N2TaZr in No. 156, at 4.5 GPa
functional: PBE
density of states within about 0.2 eV of the Fermi energy: 0.715 states/eV per atom
mean carrier speed at the Fermi energy: 2.902 10⁵ m/s

Al2CNZr4 in No. 164
functional: PBEsol
density of states within about 0.2 eV of the Fermi energy: 0.365 states/eV per atom

NiSi2 in No. 225
functional: PBEsol
density of states within about 0.2 eV of the Fermi energy: 0.295 states/eV per atom
mean carrier speed at the Fermi energy: 6.635 10⁵ m/s

Ge2Th in No. 141, -2.25% biaxial strain in the (001) plane, other dimensions held
functional: r2SCAN
density of states within about 0.2 eV of the Fermi energy: 0.430 states/eV per atom
E(ε) − E(0): 15.82 meV atom⁻¹
⟨σ∥⟩ (tension positive): -5.408 GPa

AuNi3In4 in P3m1, on the lattice of AuPd3In4
functional: PBEsol
density of states within about 0.2 eV of the Fermi energy: 0.766 states/eV per atom

CoNi3 in No. 65
functional: r2SCAN
density of states within about 0.2 eV of the Fermi energy: 0.980 states/eV per atom
mean carrier speed at the Fermi energy: 3.117 10⁵ m/s
spin polarization ratio near the Fermi energy: -73.50 %
largest local spin magnetic moment μ_spin: 1.915 μB
experiment: CoNi3 (Fm-3m): ordered moment = 1.9 μB (for Co, neutron diffraction)

AuCu6 in No. 166, -1.5% uniaxial strain along [0001], other dimensions held
functional: RPBE
density of states within about 0.2 eV of the Fermi energy: 0.300 states/eV per atom

Al4Au4BaZr in No. 99, at 8 GPa
functional: r2SCAN
density of states within about 0.2 eV of the Fermi energy: 0.465 states/eV per atom

O4SiW in No. 65
functional: LDA
density of states within about 0.2 eV of the Fermi energy: 0.224 states/eV per atom

ordered Hf0.75Zr0.25N in No. 12, +2% uniaxial strain along [001]
functional: PBEsol
density of states within about 0.2 eV of the Fermi energy: 0.303 states/eV per atom
E(ε) − E(0): 5.015 meV atom⁻¹
uniaxial stress σ (positive in tension): 7.030 GPa

N5Ta2W3 in No. 8
functional: r2SCAN
density of states within about 0.2 eV of the Fermi energy: 0.419 states/eV per atom

In4P3Cl3 in P-1, +2% biaxial strain in the (001) plane, other dimensions held
functional: optB88-vdW
density of states within about 0.2 eV of the Fermi energy: 0.409 states/eV per atom
E(ε) − E(0): 5.031 meV atom⁻¹
⟨σ∥⟩ (tension positive): 1.411 GPa

Cu5Ni in No. 12, -1% biaxial strain in the (001) plane
functional: r2SCAN
density of states within about 0.2 eV of the Fermi energy: 0.391 states/eV per atom
E(ε) − E(0): 2.697 meV atom⁻¹
⟨σ∥⟩ (tension positive): -3.550 GPa

AgTa4 in No. 139
functional: PBEsol
density of states within about 0.2 eV of the Fermi energy: 1.075 states/eV per atom

Nb2PdTe6, two-dimensional structure, +1.5% biaxial strain in its plane
functional: rev-vdW-DF2
density of states within about 0.2 eV of the Fermi energy: 0.305 states/eV per atom
E(ε) − E(0): 3.504 meV atom⁻¹
mean in-plane 2D stress (positive = tensile): 0.914 N/m

rock-salt HfN
functional: PBEsol
density of states within about 0.2 eV of the Fermi energy: 0.298 states/eV per atom
mean carrier speed at the Fermi energy: 11.06 10⁵ m/s

MnW in No. 35
functional: SCAN
density of states within about 0.2 eV of the Fermi energy: 0.789 states/eV per atom
spin polarization ratio near the Fermi energy: 31.15 %
largest local spin magnetic moment μ_spin: 1.989 μB

Ba2O6RuTa in No. 123
functional: WC
density of states within about 0.2 eV of the Fermi energy: 0.301 states/eV per atom
spin polarization ratio near the Fermi energy: -32.87 %
largest local spin magnetic moment μ_spin: 0.717 μB

TiW in No. 65, -1% biaxial strain in the (001) plane
functional: PBE
density of states within about 0.2 eV of the Fermi energy: 1.421 states/eV per atom
mean carrier speed at the Fermi energy: 3.997 10⁵ m/s
E(ε) − E(0): 3.082 meV atom⁻¹
⟨σ∥⟩ (tension positive): -3.146 GPa

ZrTi2O in Cmmm, +5.4% shear strain between [001] and [100]
functional: PBE
density of states within about 0.2 eV of the Fermi energy: 0.768 states/eV per atom
E(ε) − E(0): 7.139 meV atom⁻¹
shear stress τ: 2.625 GPa

Ag3Cu3SbSn in No. 25, +1% biaxial strain in the (001) plane
functional: PBEsol
density of states within about 0.2 eV of the Fermi energy: 0.225 states/eV per atom
E(ε) − E(0): 1.309 meV atom⁻¹
⟨σ∥⟩ (tension positive): 1.255 GPa

B2 CuSc in No. 221
functional: PBE
density of states within about 0.2 eV of the Fermi energy: 0.705 states/eV per atom
mean carrier speed at the Fermi energy: 4.765 10⁵ m/s
Voigt–Reuss–Hill shear modulus: 40.06 GPa
Young's modulus (Voigt–Reuss–Hill average): 104.4 GPa
C11: 128.7 GPa
C12: 67.83 GPa

Ta2CS in R-3m
functional: PBE
density of states within about 0.2 eV of the Fermi energy: 0.326 states/eV per atom
mean carrier speed at the Fermi energy: 5.675 10⁵ m/s
Voigt–Reuss–Hill shear modulus: 96.76 GPa
Young's modulus (Voigt–Reuss–Hill average): 250.9 GPa
C11: 339.2 GPa
C12: 92.94 GPa

Au5PdSn2 in Pmm2
functional: PBEsol
density of states within about 0.2 eV of the Fermi energy: 0.306 states/eV per atom